DFT results

m-zirconium oxide, (Nb_Zr + Vac_O) complex, charge +2, spin 1/2, on the O site with 3 Zr at a mean 2.09 Å, about C1 symmetry, nucleus: Zr with 6 O at 2.04 to 2.24 Å, 3.57 Å from the atom with the most spin / r2SCAN on HSE06 geometries (remark: hardly checked against measurements for such a metal; the isotropic part is numerically unsure by about 3 MHz; the isotropic part lacks core polarization; in a test radical the isotropic part was over 25% off the all-electron value) / isotropic hyperfine parameter a for zirconium-91 7.38 MHz